Computed values

With RPBE ΔSCF on r2SCAN+rVV10 geometries, we obtain for a surface Ru atom (bonded to 6 Al and 4 Ru, and to 2 C of the adsorbate; 0.2 Å above the adsorbate-free surface's top heavy atom) beside reacted tricarbonyl(2,3-dimethylbutadiene)ruthenium (split into C8H10O2Ru (on Al and Ru) and CO (on Ru)) on bare RuAl(110) surface (adsorbate coverage of 1.00 per nm²) (remark: its lab check passed, but had no case like this; other products may be lower) a ruthenium 3d5/2 core-electron binding energy shift (ΔCEBE) from the same level in the substrate of 0.68 eV.
Calculations on B_Se in free-standing monolayer 1T-PtSe2 with rev-vdW-DF2 (remark: such values missed their lab check) yield an ε(+1/0) − Ev of -0.03 eV, an Ec − ε(+1/0) of 1.33 eV, a position of the +1/0 defect transition level relative to E_vac of -5.89 eV, an ε(0/−1) − Ev of 0.75 eV, an Ec − ε(0/−1) of 0.56 eV and a position of the 0/-1 defect transition level relative to E_vac of -5.11 eV.
With harmonic transition-state theory on rev-vdW-DF2, we obtain for the elementary step H2* → 2H* on Mo(321) in the presence of 5.4 SiCl* per nm² (lateral cell area: 1.11 nm²) (remark: this method missed its lab check on clean surfaces' barriers; the layer is metastable) a log10 of the reactive sticking coefficient at 300 °C, neglecting site blocking by the layer of -0.1.
Calculations on OH adsorbed on amorphous Al2O3 with 7.2 OH per nm² (coverage 0.90 per nm², reacted: OH2 (with H from the surface, on Al)) with ωB97M-V//r2SCAN+rVV10 (remark: not checked against measurements; one small patch, and a learned potential made the glass; the surface is metastable, as it has a lower form; other products may be lower) yield a reactive chemisorption energy, gas-phase reference (negative = exothermic) of -1.18 eV.
Calculations on the etch step (*N)2(*NH)GeF + HF(g) + H2O(g) → (*N)2GeF2···*NH2 + H2O(g) (HF adding across the Ge-N back bond (to *NH), with H2O as the proton's relay; Ge in place of the reacting Si atom) on β-Si3N4(0001) (NH2: 6.0 nm⁻², NH: 6.0 nm⁻²) (1.50 nm² slab model) with r2SCAN+rVV10 yield an E_HOMO − E_vac of the slab before reaction of -4.49 eV, a pre-reaction lowest unoccupied energy level of the slab with respect to vacuum of -0.59 eV and a change in outward dipole moment per cell from the initial surface to the transition state of -0.67 e Å.
With r2SCAN+rVV10, we obtain for the reaction Si-O + HBr → Si-Br + H-O of one molecule with one Si-O bond in Si2N2O with an amorphous structure (at one 1.64 Å bond picked as typical, with the attacked Si bonded to 1 O and 3 N, and the leaving O to 2 Si at an angle of 126° to the bond, before the molecule comes) (remark: a learned potential made the glass) a Bader effective charge of the Si being attacked of 3.12 e and a net atomic charge of the leaving O from Bader analysis of -1.63 e.
Calculations on the gas-phase reaction [Mo(OEt)4]2 → 2 Mo(OEt)4 with a collision-limit estimate on ωB97M(2)//PBE0-D3(BJ) (remark: not checked against measurements; a ground state's spin is unsure) yield a log10 of the upper limit to the high-pressure-limit rate constant (s⁻¹) at 200 °C of -1.2, a log10 of the upper limit to the high-pressure-limit rate constant (s⁻¹) at 300 °C of 2.8 and a log10 of the upper limit to the high-pressure-limit rate constant (s⁻¹) at 400 °C of 5.6.
Calculations on the reactant complex of the gas-phase ligand exchange InCl3 + Zn(C2H5)2 → In(C2H5)Cl2 + Zn(C2H5)Cl (singlet) with r2SCAN-D4//ωB97X-D3(BJ) (remark: not checked against measurements) yield an enthalpy minus the summed enthalpies of the isolated reactants, all at 298 K of -39.7 kJ mol⁻¹.
Calculations on an O atom (bonded to 1 In, 1 Ga and 2 Zn at 1.97 to 2.12 Å) in amorphous In-Ga-Zn oxide (In:Ga:Zn = 2:1:2) (defect-free, quenched sample 4) with r2SCAN with semicore states (remark: such values missed their lab check; a learned potential made the glass) yield a nuclear quadrupole coupling constant C_Q of ¹⁷O of 2.18 MHz.
Calculations on a surface Si atom (bonded to 4 O, and to N of the adsorbate; 1.5 Å below the adsorbate-free surface's top heavy atom) beside intact adsorbed BuNH2 on dried a-SiO2 with strained, exposed Si atoms and 1.4 free OH groups per nm² (adsorbate coverage of 0.69 per nm²) with r2SCAN on r2SCAN+rVV10 geometries (remark: one small patch, and a learned potential made the glass; the surface is metastable, as it has a lower form) yield a Si Bader charge (ground state) of 3.21 e and a Bader charge on core-ionised Si, counting the hole's positive charge of 3.29 e.
With r2SCAN+rVV10 with HSE06 band edges + a polaron self-interaction correction, we obtain for B on Ge's site in cristobalite-like GeSe2 in I-42d (remark: a charge may not be stable; such peaks were too low in GaN; this method missed its lab check on levels) a peak emission energy Eem for electron capture at charge 0 (if radiative) of 1.26 eV.
With r2SCAN+rVV10, we obtain for a free-standing (011) slab of nonpolar orthorhombic (Pbcn) Hf0.5Zr0.5O2 with 12 cation layers (Miller indices referred to a 4.9 × 5.7 × 5.2 Å cell, alternating Hf and Zr planes, clean surface) (remark: this method missed its lab check) a cation layer 7–8 spacing change vs. bulk (layer 1 on the higher-E_vac side) of -1.0 %, a cation layer 8–9 spacing change vs. bulk (layer 1 on the higher-E_vac side) of -2.2 %, a cation layer 9–10 spacing change vs. bulk (layer 1 on the higher-E_vac side) of 4.2 %, a cation layer 10–11 spacing change vs. bulk (layer 1 on the higher-E_vac side) of 0.8 % and a cation layer 11–12 spacing change vs. bulk (layer 1 on the higher-E_vac side) of -18.6 %.
With transition-state theory on optB88-vdW//r2SCAN+rVV10, we obtain for the reaction Hacac → acac* + H* (by O-H scission, with the H going to the surface's N; Hacac = acetylacetone (enol)) on bare TiN(100) surface (cell footprint 1.16 nm², gas pressure set to 10 Pa) (remark: r2SCAN+rVV10 missed its lab check on sticking probabilities; a structure isn't fully relaxed; the product can fall back, so it assumes a further step that takes 1 s) a log10 of the net rate per site in s⁻¹ at 150 °C, for this reaction in the absence of competing ones of -4.4, a log10 of the net rate per site in s⁻¹ at 250 °C, for this reaction in the absence of competing ones of -3.3, a log10 of the net rate per site in s⁻¹ at 350 °C, for this reaction in the absence of competing ones of -3.1 and a log10 of the net rate per site in s⁻¹ at 450 °C, for this reaction in the absence of competing ones of -4.4.
Calculations on an adlayer of NH on Mo/Si-terminated tetragonal MoSi2(110) (1.25 nm² cell) with optB88-vdW//rev-vdW-DF2 (remark: not checked against measurements; the surface itself rearranges; may be far too high, as forms that rebuild the surface were set aside) yield an adlayer formation energy per adsorbate at 14.4/nm², with gaseous NH3 and H2 as reference states of 0.00 eV.
With PBE0-D3(BJ)//ωB97X-D3(BJ), we obtain for the gas-phase ion-pair formation e⁻ + SiCl2(NCMe) → SiCl2⁻ + MeCN⁺ + e⁻ (NCMe: acetonitrile) (remark: not checked against measurements) a 0 K thermochemical limit for the reaction of 11.00 eV.
With HSE06 on r2SCAN geometries, we obtain for an O atom (bonded to 2 In and 1 Ga; to 3 In and 1 Ga without the defect; 2.52 Å from the defect) at an O vacancy holding one H (charge -1; as H on metal; the missing O was bonded to 2 In and 1 Ga; nearest metals In at 2.0 Å, In at 2.0 Å, In at 3.4 Å, In at 3.4 Å and In at 3.5 Å) in amorphous In-Ga oxide (In:Ga = 3:1) (remark: such values missed their lab check; a learned potential made the glass; metals trap two of the electrons, and in HSE06 such forms are almost never as stable as charge +1) a nuclear quadrupole coupling constant C_Q of ¹⁷O of 3.57 MHz.
Calculations on C on O's site in beta-Ga2O3 in C2/m (on the O site with 3 Ga neighbours at a mean 1.91 Å, net spin 0 μB at charge +4 and 1 μB at charge +3, in a metastable form at charge +4) with r2SCAN (remark: it has rearranged away from the named sites; one charge is never the lowest (negative U); an unsure charge correction; such values missed their lab check) yield a relaxation energy in charge state +4, from the equilibrium geometry of charge state +3 of 1.46 eV, an electron–phonon coupling strength (Huang–Rhys factor) in charge state +4, from the geometry of charge state +3 of 38, an energy of the effective phonon mode at charge +4, 1D configuration coordinate for the +4/+3 transition of 33 meV and an energy of the effective phonon mode at charge +3, 1D configuration coordinate for the +4/+3 transition of 36 meV.
With rev-vdW-DF2, we obtain for W((CH3)3CN)2(N(CH3)2) adsorbed on Si-terminated tetragonal WSi2(112) a Bader charge on the adsorbate (net) of -0.83 e, a change in work function due to adsorption of one adsorbate per 1.66 nm² of -1.12 eV and a highest harmonic vibrational frequency of the adsorbate of 3063 cm-1.
Calculations on SiPh(OMe)3 adsorbed on bare β-Mo2N(001) (molecular adsorption, coverage 0.69 nm⁻²) with vdW-DF2 (remark: the same calculation in r2SCAN+rVV10 missed its lab check; the surface is metastable, as it has a lower form) yield a binding energy to the surface (negative if bound) of -2.25 eV.
With LC-ωPBE-D3(BJ)/SMD//B3LYP-D4 with no outer waters, we obtain for the aqueous conversion of [TiOCl2(H2O)3] (distorted octahedral, singlet) to [TiOCl2(H2O)2] (square pyramidal, singlet) (mass-balanced with liquid-phase water) (remark: not checked against measurements; a structure keeps a stray imaginary mode) a standard Gibbs energy change at 25 °C of 1.3 kJ mol⁻¹.
Calculations on the gas-phase reaction Zr(OMe)4(SMe2) → Zr(OMe)4 + Me2S with ωB97M(2)//PBE0-D3(BJ) (remark: not checked against measurements) yield a bond dissociation enthalpy at 298 K of 39.6 kJ mol⁻¹.
With rev-vdW-DF2, we obtain for 4L MoSe2 (AbA BaB AbA BaB) (stacking listed bottom to top, anions in uppercase) (remark: not checked against measurements) an interlayer spacing between layers 1 and 2 from the bottom (nearest atomic planes) of 3.163 Å, an interlayer spacing between layers 2 and 3 from the bottom (nearest atomic planes) of 3.165 Å and an interlayer spacing between layers 3 and 4 from the bottom (nearest atomic planes) of 3.163 Å.
With r2SCAN+rVV10, we obtain for a C atom (in C5H9O2; bonded to H, O and 2 C) of reacted acetylacetone (enol) (turned into C5H9O2 (with H from the slab, on Si)) on H/Si(110) (1 ML, one H on each top Si) (adsorbate coverage of 0.80 per nm²) (remark: other products may be lower) a C-H bond distance of 1.10 Å, a C-O bond distance of 1.46 Å, a shortest C–C bond length of 1.50 Å, a d_max(C–C) of 1.52 Å and a Δz above the uppermost heavy atom of the adsorbate-free surface of 2.6 Å.
With CCSD(T)//ωB97X-D3(BJ), we obtain for gaseous IrI4 (name: iridium tetraiodide) (remark: not checked against measurements; a ground state's spin is unsure; probably a little low, as the bonds to iodine come out too short) a VDE of the anion of 4.13 eV.